First-principles data

formula & symmetry & case & theory & remark & result \\
\hline
monoclinic zirconium(IV) oxide & P2₁/c, No. 14 & Pt incorporated on the Zr sublattice (PtZr), spin magnetic moments of 1 and 0 μB in charge states +1 and 0, respectively & HISS + one-dimensional multiphonon theory with HSE06 coupling & the carrier changes its orbital on the way; the host also self-traps holes; from an extrapolated curve; near or past the s-wave limit, so it only shows fast capture; such values missed their lab check badly, and real capture can be far faster & hole capture cross-section σp at 300 K via direct multiphonon emission, defect charge q = 0 before capture 2.6e-14 cm² \\
4H-SiC & P63mc & Fe on Si's site, on the hexagonal site of Si, net spin 3 μB at charge +1 and 4 μB at charge 0 & HSE06 + one-dimensional multiphonon theory & the spin is unsure; from an extrapolated curve; such values missed their lab check badly, and real capture can be far faster & hole capture cross-section σp at 300 K via direct multiphonon emission, defect charge q = 0 before capture 9.6e-15 cm²; hole capture cross-section σp at 150 K via direct multiphonon emission, defect charge q = 0 before capture 1.3e-14 cm²; hole capture cross-section σp at 450 K via direct multiphonon emission, defect charge q = 0 before capture 8.4e-15 cm²; hole trapping coefficient at 300 K via direct multiphonon emission, trap charge state 0 prior to capture 8.7e-08 cm³/s; local Arrhenius activation energy of the cross-section for capturing a hole at charge 0, near 300 K -0.01 eV \\
monoclinic hafnium(IV) oxide & P2₁/c, No. 14 & complex formed by Lu incorporated on the Hf sublattice and In incorporated on the Hf sublattice (LuHf–InHf), spin magnetic moments of 0 and 1 μB in charge states 0 and -1, respectively & r2SCAN + one-dimensional multiphonon theory with HSE06 coupling & one charge is never the lowest (negative U); one vibration describes it poorly; the host also self-traps holes; from an extrapolated curve; other routes probably dominate; such values missed their lab check badly, and real capture can be far faster & hole capture cross-section σp at 300 K via direct multiphonon emission, defect charge q = -1 before capture 3.1e-22 cm² \\
wurtzite aluminium nitride & - & complex formed by a vacant Al site and S incorporated on the N sublattice (VAl–SN), net magnetization 2 μB (q = 0), 1 μB (q = -1), metastable geometry for q = -1 & HISS + one-dimensional multiphonon theory with HSE06 coupling & from an extrapolated curve; other routes probably dominate; such values missed their lab check badly, and real capture can be far faster & hole capture cross-section σp at 300 K via direct multiphonon emission, defect charge q = -1 before capture 2.9e-20 cm² \\
wurtzite gallium mononitride & - & complex formed by a vacant Ga site and Ge incorporated on the Ga sublattice (VGa–GeGa), spin magnetic moments of 1 and 0 μB in charge states -1 and -2, respectively & HSE06 + one-dimensional multiphonon theory & such values missed their lab check badly, and real capture can be far faster & direct NMP electron capture cross section, 300 K, charge state -1 1.3e-19 cm²; direct NMP electron capture cross section, 150 K, charge state -1 2.3e-20 cm²; direct NMP electron capture cross section, 450 K, charge state -1 3.9e-19 cm²; direct multiphonon electron capture coefficient at 300 K for the defect in charge state -1 3.4e-12 cm³/s; Ea of the electron capture cross section around 300 K, defect initially in charge state -1 0.07 eV \\
B4 zinc monoxide & - & Ru incorporated on the Zn sublattice (RuZn), net magnetization 0 μB (q = +2), 1 μB (q = +1), metastable geometry for q = +1 & DD-r2SCAN + one-dimensional multiphonon theory with HSE06 coupling & a lower electronic state was found; the carrier changes its orbital on the way; such values missed their lab check badly, and real capture can be far faster & hole capture cross-section σp at 300 K via direct multiphonon emission, defect charge q = +1 before capture 6.9e-20 cm² \\
elemental silicon-I & - & O at a substitutional site (OSi), spin magnetic moments of 1 and 0 μB in charge states +1 and 0, respectively & DD-r2SCAN + one-dimensional multiphonon theory with HSE06 coupling & it has rearranged away from the named sites; a lower electronic state was found; such values missed their lab check badly, and real capture can be far faster & hole capture cross-section σp at 300 K via direct multiphonon emission, defect charge q = 0 before capture 2.4e-16 cm² \\
hafnium zirconate & Pc, No. 7 & complex formed by a vacant O site and Sc incorporated on the Hf sublattice (VO–ScHf), O site, CN = 2 Hf + 2 Zr, ⟨d⟩ = 2.19 Å, M = 0 μB (q = -1) and 1 μB (q = -2) & r2SCAN + one-dimensional multiphonon theory with HSE06 coupling & the pair isn't bound at some charges; from an extrapolated curve; such values missed their lab check badly, and real capture can be far faster & direct NMP electron capture cross section, 300 K, charge state -1 1.3e-18 cm² \\
rutile titanium(IV) oxide & P4₂/mnm, No. 136 & Ni incorporated on the Ti sublattice (NiTi), spin magnetic moments of 1 and 2 μB in charge states -1 and -2, respectively & HISS + one-dimensional multiphonon theory with HSE06 coupling & depends on the cell's size; the host also self-traps holes; other routes probably dominate; such values missed their lab check badly, and real capture can be far faster & hole capture cross-section σp at 300 K via direct multiphonon emission, defect charge q = -2 before capture 1.8e-18 cm² \\
α-aluminum(III) oxide & R3̄c, No. 167 & complex formed by a vacant O site and Y incorporated on the Al sublattice (VO–YAl), spin magnetic moments of 1 and 0 μB in charge states +1 and 0, respectively & r2SCAN + one-dimensional multiphonon theory with HSE06 coupling & such values missed their lab check badly, and real capture can be far faster & hole capture cross-section σp at 300 K via direct multiphonon emission, defect charge q = 0 before capture 1.4e-22 cm² \\
rutile germanium(IV) oxide & - & Tc incorporated on the Ge sublattice (TcGe), spin magnetic moments of 3 and 2 μB in charge states 0 and -1, respectively & DD-r2SCAN + one-dimensional multiphonon theory with HSE06 coupling & depends on where the coupling is taken; such values missed their lab check badly, and real capture can be far faster & direct NMP electron capture cross section, 300 K, charge state 0 5.8e-17 cm² \\
β-Ga2O3 & C2/m & N on O's site next to a vacancy of Ga, on the Ga site with 4 O neighbours at a mean 1.84 Å and the O site with 3 Ga neighbours at a mean 1.87 Å, net spin 1 μB at charge -1 and 0 μB at charge -2, in a metastable form at charge -1 & HSE06 + one-dimensional multiphonon theory & one charge is never the lowest (negative U); the host also self-traps holes; from an extrapolated curve; near or past the s-wave limit, so it only shows fast capture; depends on where the coupling is taken; such values missed their lab check badly, and real capture can be far faster & hole capture cross-section σp at 300 K via direct multiphonon emission, defect charge q = -2 before capture 2.5e-14 cm²; hole capture cross-section σp at 150 K via direct multiphonon emission, defect charge q = -2 before capture 2.4e-14 cm²; hole capture cross-section σp at 450 K via direct multiphonon emission, defect charge q = -2 before capture 3.5e-14 cm²; hole trapping coefficient at 300 K via direct multiphonon emission, trap charge state -2 prior to capture 1.5e-07 cm³/s; local Arrhenius activation energy of the cross-section for capturing a hole at charge -2, near 300 K 0.01 eV \\
zinc-blende indium monophosphide & - & Ru incorporated on the In sublattice (RuIn), spin magnetic moments of 1 and 2 μB in charge states 0 and -1, respectively & HISS + one-dimensional multiphonon theory with HSE06 coupling & from an extrapolated curve; other routes probably dominate; such values missed their lab check badly, and real capture can be far faster & direct NMP electron capture cross section, 300 K, charge state 0 5.7e-20 cm² \\